Relaxed structures from a DFT study of Cl on Te's site at the Zn core of the 30° Shockley partial in ZnTe (F-43m)

They can include metastable forms and reference structures, such as a clean host or a free molecule. Learned potentials proposed many of the starting structures, and made any amorphous part.

The defect in the dipole's cell (ClTe287Zn288, charge -1), relaxed in r2SCAN:
576
Lattice="23.1802 -21.2111 1.0321 21.8721 21.2111 -1.1864 0 0 17.2967" pbc="T T T"
Te 11.875 10.114 -0.565
Zn 29.391 11.077 -0.534
Te 29.391 13.698 -0.49
Te 16.93 6.583 -0.389
Te 24.458 6.616 -0.356
Zn 19.424 7.47 -0.352
Zn 26.932 7.525 -0.431
Te 19.411 10.123 -0.377
Te 26.91 10.16 -0.434
Zn 14.383 10.989 -0.448
Zn 21.907 11.017 -0.376
Te 14.413 13.654 -0.434
Zn 16.923 14.531 -0.352
Zn 24.418 14.566 -0.381
Zn 24.532 3.971 -0.28
Te 21.921 13.664 -0.346
Te 24.458 17.209 -0.303
Zn 19.498 18.088 -0.249
Te 27.239 -0.445 -0.064
Zn 22.236 0.434 -0.079
Zn 29.73 0.392 -0.112
Zn 14.735 0.343 -0.001
Zn 19.903 -3.097 0.106
Zn 27.435 -3.09 0.141
Te 17.429 -3.983 0.171
Te 32.601 -3.862 0.249
Te 15.011 -7.513 0.355
Zn 32.57 -6.548 0.364
Zn 12.475 -3.079 0.355
Zn 33.238 0.682 0.446
Zn 10.017 -6.625 0.59
Te 10.001 -4.021 0.645
Zn 35.166 -3.096 0.681
Te 40.165 -4.025 0.768
Zn 5.088 -3.088 0.814
Te 42.829 -0.465 0.921
Te 5.178 -0.441 0.935
Zn 40.362 0.435 0.979
Zn 2.732 0.458 1.037
Te 35.522 -0.488 1.116
Te 40.527 3.086 1.187
Zn 5.511 3.975 1.282
Zn 35.616 4.062 1.271
Cl 33.264 3.422 1.416
Te 35.65 6.676 1.395
Zn 8.105 7.47 1.485
Te 10.686 2.974 1.567
Zn 30.63 7.605 1.577
Te 30.649 10.218 1.619
Zn 13.17 3.899 1.719
Zn 28.256 4.012 1.747
Te 13.15 6.572 1.674
Te 28.189 6.645 1.731
Te 15.649 10.115 1.726
Zn 25.654 11.042 1.735
Zn 28.153 14.587 1.688
Te 20.702 6.604 1.819
Zn 15.651 7.452 1.759
Zn 23.188 7.496 1.802
Te 23.165 10.141 1.784
Zn 18.15 10.997 1.782
Te 18.174 13.652 1.809
Te 25.66 13.68 1.77
Zn 20.676 14.547 1.823
Te 18.289 3.07 1.877
Te 25.802 3.086 1.887
Zn 20.771 3.955 1.896
Te 20.729 17.196 1.903
Zn 23.234 18.105 1.874
Te 31.177 -0.297 2.043
Zn 11.167 0.302 1.982
Te 23.501 -0.454 2.1
Zn 18.501 0.428 2.095
Zn 25.965 0.44 2.061
Te 16.052 -0.472 2.168
Te 26.147 -18.103 2.29
Zn 21.162 -17.217 2.319
Te 21.176 -3.982 2.277
Te 28.776 -3.925 2.318
Zn 16.17 -3.107 2.337
Zn 23.661 -3.1 2.259
Zn 31.27 -2.952 2.328
Te 21.245 -14.57 2.394
Te 28.751 -14.575 2.407
Zn 23.754 -13.679 2.376
Te 23.779 -11.026 2.398
Zn 18.775 -10.151 2.434
Zn 26.287 -10.142 2.416
Te 18.75 -7.511 2.412
Te 26.287 -7.483 2.378
Zn 21.239 -6.626 2.363
Zn 28.796 -6.594 2.423
Zn 16.289 -13.674 2.474
Te 31.301 -11.064 2.505
Te 16.28 -11.04 2.513
Te 33.822 -7.498 2.549
Zn 13.758 -6.645 2.532
Te 13.718 -4.029 2.485
Zn 33.806 -10.179 2.608
Zn 11.282 -10.139 2.677
Te 11.268 -7.523 2.726
Zn 36.348 -6.683 2.764
Te 36.407 -4.025 2.849
Zn 8.806 -3.098 2.85
Zn 38.93 -3.137 2.941
Te 6.303 -3.996 2.952
Te 8.858 -0.474 3.087
Zn 44.072 0.449 3.096
Zn 6.436 0.482 3.091
Te 1.48 -0.45 3.187
Te 39.161 -0.479 3.164
Zn 36.728 0.463 3.242
Zn 39.289 3.998 3.345
Te 6.772 3.11 3.448
Te 36.767 3.111 3.434
Zn 9.364 3.921 3.641
Zn 34.461 7.576 3.587
Te 9.35 6.591 3.671
Te 31.933 6.767 3.723
Zn 11.871 7.442 3.817
Te 11.879 10.124 3.761
Zn 29.387 11.078 3.796
Te 29.389 13.7 3.837
Te 14.507 3.049 3.937
Te 16.932 6.593 3.94
Zn 26.927 7.524 3.9
Te 19.412 10.126 3.948
Te 26.908 10.159 3.89
Zn 14.389 10.985 3.884
Zn 21.907 11.018 3.949
Te 14.419 13.648 3.901
Zn 24.418 14.568 3.943
Te 29.449 3.086 3.951
Zn 16.995 3.938 4.02
Zn 24.528 3.976 4.035
Zn 31.727 4.241 4.018
Te 24.453 6.618 3.967
Zn 19.427 7.475 3.974
Te 21.921 13.665 3.979
Zn 16.928 14.526 3.976
Te 24.458 17.21 4.019
Zn 29.726 0.435 4.118
Te 22.056 3.079 4.072
Zn 19.504 18.085 4.081
Te 27.258 -0.448 4.234
Zn 22.238 0.436 4.243
Te 12.353 -0.498 4.31
Te 19.776 -0.457 4.269
Zn 14.787 0.422 4.317
Te 24.95 -3.973 4.435
Zn 19.909 -3.1 4.43
Zn 27.448 -3.099 4.446
Te 22.39 -18.111 4.471
Zn 24.912 -17.216 4.459
Te 24.993 -14.563 4.534
Te 22.506 -7.502 4.528
Zn 25.005 -6.624 4.526
Te 17.438 -3.993 4.498
Te 17.507 -14.573 4.626
Zn 20.01 -13.681 4.562
Zn 27.515 -13.691 4.57
Te 20.023 -11.036 4.591
Te 27.54 -11.028 4.584
Zn 22.523 -10.15 4.558
Te 30.064 -7.489 4.604
Zn 17.495 -6.628 4.577
Te 32.585 -3.892 4.567
Zn 12.456 -3.106 4.637
Zn 15.041 -10.151 4.688
Zn 30.058 -10.167 4.659
Te 15.014 -7.527 4.683
Zn 32.57 -6.582 4.684
Te 12.539 -11.017 4.821
Zn 10.021 -6.642 4.911
Te 10.002 -4.031 4.983
Zn 35.123 -3.161 4.999
Te 40.17 -4.029 5.097
Zn 5.089 -3.088 5.133
Te 5.185 -0.441 5.244
Te 42.843 -0.468 5.261
Zn 40.388 0.442 5.334
Te 35.395 -0.477 5.354
Zn 10.044 0.303 5.408
Zn 2.737 0.459 5.357
Te 40.514 3.095 5.498
Zn 5.526 3.97 5.622
Zn 35.713 4.096 5.653
Te 35.677 6.704 5.739
Zn 33.165 0.68 5.795
Te 10.584 2.967 5.809
Zn 8.113 7.452 5.843
Te 33.206 3.253 5.894
Zn 30.653 7.591 5.93
Te 30.651 10.207 5.94
Te 13.126 6.52 6
Zn 28.143 14.583 6.015
Zn 13.135 3.817 6.054
Zn 28.219 4.009 6.129
Te 20.703 6.604 6.143
Te 28.195 6.644 6.055
Zn 15.627 7.426 6.089
Zn 23.187 7.495 6.129
Te 15.641 10.096 6.056
Te 23.163 10.138 6.108
Zn 18.144 10.986 6.11
Zn 25.651 11.037 6.061
Te 18.173 13.644 6.138
Te 25.654 13.673 6.093
Te 18.294 3.069 6.205
Te 25.776 3.083 6.216
Zn 20.774 3.956 6.22
Zn 20.677 14.541 6.151
Te 20.733 17.192 6.232
Zn 23.24 18.103 6.201
Te 23.511 -0.453 6.417
Te 30.954 -0.454 6.379
Zn 18.5 0.425 6.408
Zn 25.981 0.441 6.377
Te 16.053 -0.467 6.482
Te 26.155 -18.103 6.613
Zn 21.155 -17.217 6.637
Te 21.181 -3.979 6.601
Te 28.739 -3.967 6.647
Zn 16.156 -3.107 6.646
Zn 23.666 -3.099 6.581
Te 21.241 -14.57 6.717
Te 28.755 -14.579 6.738
Zn 23.75 -13.683 6.699
Te 23.773 -11.031 6.72
Zn 26.28 -10.154 6.739
Te 18.755 -7.505 6.739
Te 26.273 -7.497 6.701
Zn 21.244 -6.623 6.687
Zn 28.78 -6.631 6.749
Zn 31.258 -3.125 6.69
Zn 16.311 -13.652 6.807
Te 31.302 -11.075 6.84
Te 16.29 -11.025 6.841
Zn 18.785 -10.142 6.76
Zn 13.754 -6.631 6.845
Te 13.701 -4.015 6.8
Zn 33.805 -10.183 6.935
Te 33.82 -7.502 6.877
Zn 11.283 -10.141 7.005
Te 11.268 -7.524 7.052
Zn 36.343 -6.676 7.087
Te 36.395 -4.008 7.172
Zn 8.767 -3.061 7.155
Te 6.286 -4.006 7.276
Zn 38.928 -3.137 7.261
Zn 6.478 0.393 7.412
Zn 44.084 0.448 7.432
Te 1.492 -0.452 7.514
Te 8.872 -0.508 7.545
Te 39.095 -0.473 7.467
Zn 36.656 0.482 7.541
Zn 39.343 4.002 7.694
Te 6.757 3.058 7.784
Te 36.836 3.116 7.802
Zn 34.426 7.575 7.925
Zn 9.349 3.79 7.986
Te 9.359 6.511 8.013
Zn 31.89 4.108 8.09
Te 31.924 6.719 8.065
Zn 11.859 7.429 8.135
Te 11.874 10.113 8.083
Zn 29.388 11.076 8.119
Zn 26.929 7.524 8.227
Te 26.909 10.159 8.213
Zn 14.382 10.989 8.206
Te 14.41 13.656 8.226
Te 29.391 13.697 8.157
Te 14.494 3.01 8.267
Te 29.486 3.117 8.289
Zn 16.973 3.922 8.34
Te 16.931 6.581 8.263
Te 24.454 6.617 8.291
Zn 19.426 7.466 8.3
Te 19.413 10.119 8.273
Zn 21.909 11.013 8.276
Te 21.924 13.66 8.305
Zn 16.922 14.53 8.298
Zn 24.421 14.563 8.27
Te 24.462 17.206 8.347
Te 22.047 3.076 8.399
Zn 24.515 3.976 8.373
Zn 19.497 18.087 8.402
Te 12.339 -0.552 8.507
Zn 29.671 0.491 8.522
Te 19.763 -0.458 8.588
Te 27.233 -0.457 8.565
Zn 14.735 0.343 8.648
Zn 22.226 0.433 8.556
Te 22.387 -18.11 8.79
Zn 24.91 -17.217 8.777
Te 17.427 -3.986 8.817
Te 24.943 -3.978 8.762
Zn 19.901 -3.1 8.751
Zn 27.44 -3.109 8.787
Te 24.989 -14.564 8.857
Zn 20.016 -13.678 8.891
Zn 27.508 -13.69 8.892
Te 20.025 -11.035 8.916
Te 27.535 -11.029 8.908
Zn 22.524 -10.152 8.884
Te 22.504 -7.504 8.854
Te 30.057 -7.491 8.932
Zn 17.489 -6.621 8.901
Zn 25.002 -6.63 8.855
Te 32.584 -3.914 8.92
Te 17.516 -14.569 8.957
Zn 30.052 -10.163 8.981
Zn 15.037 -10.144 9.014
Te 15.008 -7.518 9.002
Zn 32.569 -6.603 9.02
Zn 12.475 -3.08 9.003
Te 12.538 -11.017 9.147
Zn 10.018 -6.628 9.239
Te 10.001 -4.023 9.292
Zn 35.123 -3.137 9.333
Te 40.161 -4.023 9.42
Zn 5.091 -3.088 9.465
Te 42.809 -0.464 9.574
Te 5.184 -0.441 9.585
Te 35.367 -0.459 9.684
Zn 40.34 0.44 9.653
Zn 2.739 0.458 9.689
Te 40.539 3.089 9.843
Zn 5.51 3.973 9.93
Zn 35.683 4.081 10.002
Te 35.671 6.698 10.063
Zn 8.104 7.467 10.133
Zn 33.159 0.72 10.223
Te 10.687 2.974 10.216
Te 33.171 3.283 10.235
Zn 30.652 7.589 10.245
Te 13.15 6.573 10.323
Te 30.65 10.207 10.26
Zn 28.155 14.583 10.338
Zn 13.171 3.899 10.369
Te 28.192 6.647 10.379
Zn 15.651 7.452 10.409
Te 15.649 10.115 10.377
Te 23.168 10.136 10.435
Zn 18.151 10.996 10.431
Zn 25.658 11.036 10.39
Te 25.662 13.675 10.42
Te 18.294 3.068 10.53
Te 25.779 3.084 10.537
Zn 28.227 4.014 10.46
Te 20.706 6.601 10.471
Zn 23.194 7.491 10.459
Te 18.175 13.651 10.456
Zn 20.677 14.545 10.471
Te 20.731 17.194 10.549
Zn 23.236 18.104 10.521
Zn 11.169 0.301 10.631
Zn 20.778 3.952 10.555
Te 23.48 -0.46 10.733
Te 30.942 -0.451 10.703
Zn 18.504 0.426 10.743
Zn 25.936 0.441 10.696
Te 16.054 -0.473 10.816
Te 26.145 -18.102 10.937
Te 21.171 -3.983 10.922
Zn 23.655 -3.104 10.906
Zn 21.173 -17.218 10.97
Te 21.245 -14.57 11.044
Zn 23.753 -13.684 11.026
Te 23.774 -11.032 11.047
Te 26.27 -7.501 11.028
Zn 21.238 -6.626 11.011
Te 28.732 -3.969 10.981
Zn 16.17 -3.107 10.985
Zn 31.248 -3.121 11.039
Te 28.75 -14.577 11.055
Zn 16.3 -13.654 11.134
Zn 26.281 -10.157 11.066
Zn 18.78 -10.144 11.084
Te 18.75 -7.507 11.06
Zn 28.778 -6.635 11.082
Te 13.718 -4.03 11.133
Te 31.3 -11.068 11.155
Te 16.286 -11.026 11.164
Te 33.821 -7.508 11.209
Zn 13.757 -6.646 11.181
Zn 33.807 -10.188 11.26
Zn 11.281 -10.144 11.33
Te 11.268 -7.526 11.373
Zn 36.337 -6.656 11.415
Te 36.38 -3.988 11.51
Zn 8.807 -3.099 11.499
Te 6.306 -3.999 11.601
Zn 38.915 -3.129 11.586
Te 8.86 -0.475 11.736
Zn 44.074 0.449 11.739
Zn 6.44 0.482 11.741
Te 1.481 -0.451 11.832
Te 39.064 -0.468 11.795
Zn 36.603 0.465 11.955
Zn 39.328 4 12.021
Te 6.772 3.111 12.096
Te 36.831 3.114 12.14
Zn 34.421 7.573 12.249
Zn 9.364 3.921 12.289
Te 9.35 6.592 12.321
Zn 31.88 4.134 12.425
Te 31.914 6.742 12.388
Te 11.878 10.125 12.414
Zn 29.395 11.067 12.446
Zn 11.871 7.443 12.467
Te 26.915 10.152 12.542
Zn 14.386 10.995 12.529
Te 14.415 13.659 12.543
Te 29.393 13.692 12.485
Te 14.509 3.049 12.587
Te 29.48 3.119 12.612
Te 16.934 6.591 12.588
Te 24.464 6.612 12.622
Zn 19.429 7.474 12.625
Zn 26.942 7.513 12.561
Te 19.413 10.125 12.597
Zn 21.909 11.017 12.599
Te 21.922 13.664 12.627
Zn 16.926 14.532 12.619
Zn 24.42 14.567 12.592
Te 22.071 3.078 12.732
Zn 16.997 3.936 12.671
Zn 24.55 3.968 12.716
Te 24.459 17.209 12.666
Zn 19.5 18.088 12.722
Zn 29.614 0.485 12.817
Te 19.779 -0.457 12.918
Te 27.179 -0.46 12.869
Zn 22.242 0.435 12.895
Te 12.356 -0.498 12.96
Zn 14.79 0.422 12.967
Te 22.393 -18.112 13.124
Zn 24.914 -17.217 13.109
Te 17.438 -3.992 13.147
Te 24.929 -3.982 13.085
Zn 19.909 -3.099 13.079
Zn 27.424 -3.104 13.116
Te 24.993 -14.565 13.184
Zn 20.011 -13.68 13.215
Zn 27.514 -13.695 13.22
Te 20.022 -11.035 13.24
Te 27.538 -11.034 13.234
Zn 22.52 -10.153 13.208
Te 22.498 -7.506 13.177
Zn 17.495 -6.626 13.227
Zn 24.995 -6.632 13.179
Te 32.591 -3.906 13.245
Te 17.513 -14.568 13.281
Zn 30.056 -10.173 13.31
Zn 15.037 -10.149 13.34
Te 15.014 -7.525 13.332
Te 30.06 -7.499 13.26
Zn 32.567 -6.585 13.344
Zn 12.457 -3.106 13.285
Te 12.538 -11.015 13.472
Zn 10.021 -6.643 13.558
Te 10.004 -4.032 13.631
Te 40.167 -4.025 13.734
Zn 35.126 -3.028 13.672
Zn 5.09 -3.09 13.781
Te 42.828 -0.465 13.887
Te 5.186 -0.442 13.892
Zn 40.366 0.439 13.948
Te 35.211 -0.389 14.041
Zn 2.739 0.459 14.002
Zn 10.046 0.303 14.058
Te 40.528 3.089 14.171
Zn 5.527 3.971 14.271
Zn 35.64 4.076 14.322
Te 35.673 6.698 14.385
Te 10.584 2.967 14.458
Te 33.158 3.272 14.518
Zn 8.114 7.454 14.492
Te 13.126 6.521 14.648
Zn 30.665 7.577 14.581
Te 30.655 10.2 14.594
Zn 13.134 3.817 14.702
Te 28.209 6.63 14.717
Zn 15.627 7.429 14.734
Te 15.64 10.098 14.699
Zn 25.654 11.036 14.708
Te 25.655 13.673 14.742
Zn 28.145 14.58 14.661
Zn 28.311 3.988 14.834
Te 20.706 6.603 14.792
Zn 23.192 7.493 14.778
Te 23.165 10.137 14.757
Zn 18.143 10.99 14.755
Te 18.171 13.648 14.781
Zn 20.674 14.544 14.795
Zn 23.237 18.104 14.846
Te 30.84 -0.459 14.943
Te 18.298 3.069 14.855
Te 25.834 3.087 14.886
Zn 20.779 3.954 14.874
Te 20.73 17.195 14.874
Zn 25.978 0.441 15.05
Te 16.058 -0.466 15.132
Te 23.507 -0.451 15.074
Zn 18.507 0.425 15.06
Zn 23.661 -3.097 15.236
Te 26.157 -18.103 15.263
Zn 21.16 -17.219 15.296
Zn 23.749 -13.685 15.349
Zn 21.242 -6.622 15.338
Te 21.177 -3.979 15.252
Te 28.716 -3.981 15.3
Zn 16.158 -3.105 15.296
Zn 31.213 -3.067 15.323
Te 21.242 -14.572 15.367
Te 28.756 -14.578 15.388
Te 23.77 -11.034 15.37
Zn 26.276 -10.159 15.388
Zn 18.783 -10.142 15.409
Te 18.753 -7.505 15.388
Te 26.263 -7.506 15.351
Zn 28.767 -6.634 15.4
Te 13.703 -4.012 15.449
Zn 33.113 0.785 15.396
Zn 16.296 -13.654 15.456
Te 31.303 -11.073 15.492
Te 16.29 -11.025 15.49
Te 33.822 -7.495 15.533
Zn 13.755 -6.628 15.495
Zn 33.804 -10.174 15.588
Zn 11.28 -10.135 15.65
Te 11.268 -7.518 15.701
Zn 36.342 -6.652 15.728
Te 36.402 -3.993 15.806
Zn 8.767 -3.062 15.802
Te 6.287 -4.008 15.924
Zn 38.933 -3.129 15.903
Te 39.133 -0.477 16.092
Zn 6.477 0.393 16.06
Zn 44.077 0.447 16.063
Te 1.488 -0.451 16.155
Te 8.871 -0.508 16.194
Zn 36.648 0.357 16.177
Zn 39.285 3.983 16.346
Te 36.795 3.05 16.439
Te 6.758 3.058 16.433
Zn 9.349 3.791 16.634
Zn 34.429 7.598 16.551
Zn 32.005 4.141 16.704
Te 9.359 6.511 16.662
Te 31.936 6.745 16.742
Zn 11.859 7.431 16.783
Te 14.493 3.01 16.914
Te 22.06 3.078 17.05
Te 29.616 3.079 16.981
Zn 16.971 3.924 16.985
Te 12.339 -0.551 17.155
Te 19.771 -0.455 17.244
Te 22.393 -18.112 17.445
Zn 24.913 -17.216 17.428
Te 24.941 -3.977 17.413
Te 24.992 -14.562 17.506
Zn 20.006 -13.686 17.538
Zn 27.51 -13.685 17.541
Zn 22.52 -10.154 17.533
Te 22.503 -7.506 17.503
Zn 25.001 -6.627 17.504
Te 17.507 -14.583 17.601
Te 20.022 -11.04 17.565
Te 27.54 -11.023 17.556
Zn 30.055 -10.149 17.63
Te 30.067 -7.477 17.578
Zn 17.492 -6.618 17.551
Zn 15.042 -10.138 17.66
Te 12.543 -10.999 17.794
